Computed values

formula, case, method, d(B–B) [Å], shortest B–H distance [Å]
gaseous B2H6⁺, "doublet, cation of: diborane", ωB97X-D3(BJ), 1.588, 1.176